amorphous InGaZnO$_4$ with a low mass density of 5.53 g cm⁻³, In atom (bonded to 5 O at 2.00 to 2.15 Å), sample 6, generated by quenching, no defect introduced by LAK on r2SCAN geometries (remark: such values missed their lab check, which had only other elements; a learned potential made the glass) => ¹¹⁵In quadrupole coupling C_Q (eQV_zz/h) 170 MHz
amorphous In-Ga-Zn oxide (In:Ga:Zn = 2:1:1), In atom (bonded to 6 O; 2.22 Å from the defect) at an O vacancy (charge +2; the missing O was bonded to 4 In; nearest metals In at 2.1 Å, In at 2.2 Å, In at 2.6 Å, In at 2.9 Å and In at 3.5 Å) by LAK on r2SCAN geometries (remark: such values missed their lab check, which had only other elements; a learned potential made the glass) => ¹¹⁵In quadrupole coupling C_Q (eQV_zz/h) 235 MHz
amorphous indium gallium zinc oxide with an atomic ratio of In:Ga:Zn = 5:1:6, In atom (bonded to 5 O at 2.04 to 2.30 Å), sample 4, generated by quenching, no defect introduced by r2SCAN with semicore states (remark: such values missed their lab check, which had only other elements; a learned potential made the glass; the sign means little, as η is near 1) => ¹¹⁵In quadrupole coupling C_Q (eQV_zz/h) -161 MHz
amorphous In-Ga oxide (In:Ga = 3:1), In atom (bonded to 5 O at 2.06 to 2.19 Å), defect-free, quenched sample 2 by LAK on r2SCAN geometries (remark: such values missed their lab check, which had only other elements; a learned potential made the glass) => ¹¹⁵In quadrupole coupling C_Q (eQV_zz/h) 196 MHz
amorphous In-Ga mixed oxide with a molar In-to-Ga ratio of 1:2, In atom (bonded to 6 O at 2.08 to 2.36 Å), sample 1, generated by quenching, no defect introduced by r2SCAN meta-GGA (remark: such values missed their lab check, which had only other elements; a learned potential made the glass; the sign means little, as η is near 1) => ¹¹⁵In quadrupole coupling C_Q (eQV_zz/h) -222 MHz, η$_Q$ 0.92
amorphous indium gallium zinc oxide with an atomic ratio of In:Ga:Zn = 3:1:1, In atom (neighbours O at 2.07, 2.10, 2.10, 2.14 and 2.43 Å; nearest metal Ga at 3.38 Å; 2.8 Å from the defect) at interstitial H (charge +1; as a hydroxyl; nearest metals In at 2.5 Å, In at 2.8 Å, In at 2.9 Å, In at 3.1 Å and In at 3.1 Å) by LAK on r2SCAN geometries (remark: such values missed their lab check, which had only other elements; a learned potential made the glass) => ¹¹⁵In quadrupole coupling C_Q (eQV_zz/h) 174 MHz, η$_Q$ 0.72
amorphous indium gallium zinc oxide with an atomic ratio of In:Ga:Zn = 4:1:1, In atom (bonded to 5 O; to 6 O without the defect; 2.35 Å from the defect) at an O vacancy (charge 0; the missing O was bonded to 4 In; nearest metals In at 1.7 Å, In at 1.9 Å, In at 2.4 Å, In at 2.7 Å and In at 3.5 Å) by r2SCAN meta-GGA (remark: such values missed their lab check, which had only other elements; a learned potential made the glass) => ¹¹⁵In quadrupole coupling C_Q (eQV_zz/h) -121 MHz, η$_Q$ 0.74
glassy In$_2$O$_3$, In atom (bonded to 6 O; 3.25 Å from the defect) at interstitial H (charge -1; as H on metal; nearest metals In at 1.9 Å, In at 2.0 Å, In at 2.9 Å, In at 3.0 Å and In at 3.2 Å) by HSE06 on r2SCAN geometries (remark: such values missed their lab check, which had only other elements; a learned potential made the glass; usually not the lowest form at this charge) => ¹¹⁵In quadrupole coupling C_Q (eQV_zz/h) -310 MHz
amorphous indium gallium zinc oxide with an atomic ratio of In:Ga:Zn = 1:1:2, In atom (bonded to 6 O; 3.06 Å from the defect) at an O vacancy holding two H (charge 0; as two H on metals; the missing O was bonded to 2 In and 2 Zn; nearest metals Zn at 1.8 Å, In at 2.2 Å, In at 2.4 Å, Zn at 3.0 Å and Ga at 3.4 Å) by HSE06 on r2SCAN geometries (remark: such values missed their lab check, which had only other elements; a learned potential made the glass) => ¹¹⁵In quadrupole coupling C_Q (eQV_zz/h) 350 MHz
amorphous indium gallium zinc oxide with an atomic ratio of In:Ga:Zn = 2:1:2, In atom (bonded to 4 O and 1 H; to 5 O without the defect; 2.06 Å from the defect) at interstitial H (charge -1; as H on metal; nearest metals Zn at 1.6 Å, In at 2.1 Å, Zn at 2.5 Å, Ga at 2.5 Å and Zn at 3.2 Å) by LAK on r2SCAN geometries (remark: such values missed their lab check, which had only other elements; a learned potential made the glass; usually not the lowest form at this charge; includes a lasting rearrangement of the glass) => ¹¹⁵In quadrupole coupling C_Q (eQV_zz/h) -184 MHz
amorphous In-Zn mixed oxide with a molar In-to-Zn ratio of 5:1, In atom (bonded to 5 O and 1 H; to 5 O without the defect; 2.06 Å from the defect) at an O vacancy holding two H (charge 0; as two H on metals; the missing O was bonded to 3 In; nearest metals In at 2.0 Å, In at 2.1 Å, In at 2.3 Å, In at 2.8 Å and In at 3.3 Å) by r2SCAN meta-GGA (remark: such values missed their lab check, which had only other elements; a learned potential made the glass) => ¹¹⁵In quadrupole coupling C_Q (eQV_zz/h) 66 MHz, η$_Q$ 0.22
amorphous In-Ga oxide (In:Ga = 2:1), In atom (bonded to 6 O; 3.73 Å from the defect) at an O vacancy (charge 0; the missing O was bonded to 4 In; nearest metals In at 1.9 Å, In at 2.1 Å, In at 2.2 Å, In at 2.6 Å and In at 3.6 Å) by HSE06 on r2SCAN geometries (remark: such values missed their lab check, which had only other elements; a learned potential made the glass; it may ionize in a larger cell) => ¹¹⁵In quadrupole coupling C_Q (eQV_zz/h) -203 MHz
amorphous In-Ga-Zn oxide (In:Ga:Zn = 10:1:1), In atom (bonded to 6 O; to 5 O without the defect; 2.94 Å from the defect) at an O vacancy (charge +2; the missing O was bonded to 4 In; nearest metals In at 2.1 Å, In at 2.3 Å, In at 2.7 Å, In at 2.9 Å and In at 3.2 Å) by HSE06 on r2SCAN geometries (remark: such values missed their lab check, which had only other elements; a learned potential made the glass) => ¹¹⁵In quadrupole coupling C_Q (eQV_zz/h) -233 MHz
amorphous In-Ga-Zn oxide (In:Ga:Zn = 5:1:3), In atom (with a share of the trapped electrons; neighbours O at 2.22, 2.22, 2.24 and 2.24 Å; nearest metal In at 2.75 Å; 3.97 Å from the defect) at interstitial H (charge -1; as a hydroxyl; nearest metals Zn at 2.6 Å, In at 2.6 Å, Zn at 3.0 Å, In at 3.0 Å and In at 3.2 Å) by r2SCAN meta-GGA (remark: such values missed their lab check, which had only other elements; a learned potential made the glass; it may ionize in a larger cell; metals trap two of the electrons, and in HSE06 such forms are almost never as stable as charge +1; includes a lasting rearrangement of the glass) => ¹¹⁵In quadrupole coupling C_Q (eQV_zz/h) -152 MHz, η$_Q$ 0.74
amorphous indium gallium zinc oxide with an atomic ratio of In:Ga:Zn = 3:1:2, In atom (bonded to 6 O; to 5 O without the defect; 2.66 Å from the defect) at interstitial H (charge -1; as a hydroxyl; nearest metals Zn at 2.2 Å, In at 2.4 Å, In at 2.6 Å, In at 2.7 Å and Ga at 3.0 Å) by HSE06 on r2SCAN geometries (remark: such values missed their lab check, which had only other elements; a learned potential made the glass; metals trap two of the electrons, and in HSE06 such forms are almost never as stable as charge +1) => ¹¹⁵In quadrupole coupling C_Q (eQV_zz/h) 171 MHz
amorphous indium gallium zinc oxide with an atomic ratio of In:Ga:Zn = 2:2:1, In atom (bonded to 6 O at 2.10 to 2.31 Å), sample 4, generated by quenching, no defect introduced by LAK on r2SCAN geometries (remark: such values missed their lab check, which had only other elements; a learned potential made the glass) => ¹¹⁵In quadrupole coupling C_Q (eQV_zz/h) 146 MHz